PBEsol on HSE06 geometries run on monoclinic HfO2, bismuth dopant on a hafnium site (BiHf), charge 0, spin 1/2, about C1 symmetry, nucleus: O with 2 Hf at 2.06 to 2.07 Å and 1 Bi at 2.19 Å, 2.19 Å from the atom with the most spin (remark: this charge is never the stable one) finished: isotropic part of the ¹⁷O hyperfine tensor = -11.4 MHz, A_dip(¹⁷O) (A∥ = A_iso + 2A_dip) = -12.3 MHz, local spin population from Voronoi analysis = 0.078 electrons